First-principles data

When a random alloy of As2S0.75Se2.25 in P21/c is calculated with r²SCAN+rVV10, the formation energy per atom is -0.14 eV atom⁻¹.
We ran r2SCAN on a disordered solid solution of BaTi0.095Sn0.905O3 in Pm-3m, #221 and found that its formation energy per atom is -2.55 eV atom⁻¹.